Calculated properties

* an As dangling bond (backed by two Ga and one As) with added OH near the interface of Al2O3 on As-terminated GaAs(001), 1.2 Å into the GaAs from interface 2, the lower As-terminated (001) face of GaAs against Al2O3: r2SCAN (remark: one site in one model; one charge is only metastable; a lower structure may be missing; the passivant also bonds to other atoms; the passivant doesn't stay bonded at the defect; the defect moves or rebonds away from this site; a nearby site is lower; a lower state of another sort isn't counted; its depth differs with its charge; the same calculation in HSE06 missed its lab check) E_t − E_v (-1/-2), GaAs -1.31 eV
* single arsenic vacancy near the interface of fully strained Al₀.₂₅Ga₀.₇₅As on (001)-oriented GaAs, 0.7 Å into the GaAs from interface 1, at a site bonded to 4 Ga: TASK (remark: one site in one model; the same calculation in HSE06 missed its lab check) E_t − E_v (+1/-1), GaAs 0.62 eV
* vacant oxygen site near the boundary between the HfO₂ overlayer and gallium-terminated GaAs(001), 3.5 Å into the amorphous HfO2 from interface 2, the lower cation-terminated (001) face of GaAs against HfO2, at a site bonded to 2 Hf: TASK (remark: one site in one model; one charge is only metastable; the same calculation in HSE06 missed its lab check) E_t − E_v (+1/0), GaAs 2.17 eV
* P vacancy near the interface of coherently strained In₀.₅Ga₀.₅P on GaAs(001), 6.3 Å into the In0.5Ga0.5P from interface 1, at a site bonded to 2 Ga + 2 In: HSE06 (remark: one site in one model; a metastable level; this method missed its lab check) E_t − E_v (+1/0), GaAs 0.84 eV, thermodynamic transition level (+1/0), energy below the conduction band edge of GaAs 0.41 eV, E_t − E_v (+1/0), In₀.₅Ga₀.₅P 1.19 eV, thermodynamic transition level (+1/0), energy below the conduction band edge of In₀.₅Ga₀.₅P 0.57 eV, E_t − E_v (0/-1), GaAs 0.83 eV, thermodynamic transition level (0/-1), energy below the conduction band edge of GaAs 0.42 eV